Computed values

transition state of the gas-phase abstraction Ir(MeCp)(cod) + H → Ir(cyclo[CH2CH2CHCHCH2CHCHCH])(MeCp) + H2, doublet path; cod: 1,5-cyclooctadiene / ωB97X-D3(BJ) / magnitude of the imaginary frequency: 1316 cm-1 / total Hirshfeld charge on the first reactant's atoms: 0.06 e / net spin population on the first reactant's atoms: 0.54